Calculated properties

PBEsol gives Cs3Br2Cl in Cmcm a lowest optical phonon at the zone centre (negative if imaginary) of 34.06 cm⁻¹, a mean electronic relative permittivity of 2.626 and a long-wavelength refractive index (mean over directions) of 1.620.

HSE06 predicts that LaAg5 in F-43m has an energy of formation of -0.2 eV/atom.